Simulation summary

* GaAlB2As4 [Amm2]: GGA-PBEsol hole mass (harmonic mean over directions) 0.186 m_e, shear modulus (Hill average) 64.10 GPa, Young's modulus (Hill average) 157.4 GPa, Poisson's ratio (Hill average) 0.228, Vickers hardness (empirical estimate) 9.679 GPa
* ZrPd2O6 [P-31m]: r²SCAN hole mass (harmonic mean over directions) 1.436 m_e
* SrCaSi [P42/mmc]: r²SCAN hole mass (harmonic mean over directions) 0.633 m_e
* Cu2Al2SeS3 [Pm]: GGA-PBEsol hole mass (harmonic mean over directions) 0.917 m_e, shear modulus (Hill average) 7.19 GPa, Young's modulus (Hill average) 18.27 GPa, highest zone-centre vibration of the computed cell 490.4 cm⁻¹, energy of mixing from CuAlSe2 and CuAlS2 in the P42/m structure 0.430 meV/atom, Poisson's ratio (Hill average) 0.271
* Ba2AuN [R-3m]: LDA (remark: doubtful) hole mass (harmonic mean over directions) 0.504 m_e
* LiCuAl2Se4 [I-4]: MS0 hole mass (harmonic mean over directions) 0.938 m_e
* BiAsS3 [Pmn21]: LDA hole mass (harmonic mean over directions) 0.837 m_e
* RbBrF [I4/mmm]: GGA-PBEsol hole mass (harmonic mean over directions) 2.083 m_e, shear modulus (Hill average) 8.55 GPa, Young's modulus (Hill average) 22.64 GPa, elastic constant C11 31.36 GPa, elastic constant C12 12.59 GPa